Simulation summary

amorphous InGaZnO4, O atom (bonded to 2 In and 2 Zn at 1.98 to 2.23 Å), defect-free, quenched sample 6 by r2SCAN (remark: such values missed their lab check; a learned potential made the glass) -> ¹⁷O C_Q -1.83 MHz, η_Q 0.86